First-principles data

triclinic indium aluminum gallium nitride In2AlGa3N6 (space group P1, #1) by PBE (remark: doubtful: it includes the strain energy of another functional's geometry) => formation energy referenced to the Cmc21 phases of InAl2N3 and InGa2N3 1.758 meV per atom
monoclinic indium aluminum gallium nitride InAlGaN3 (space group Cc, #9) by PBE (remark: doubtful: it includes the strain energy of another functional's geometry) => formation energy referenced to the Cmc21 phases of InAl2N3 and InGa2N3 1.625 meV per atom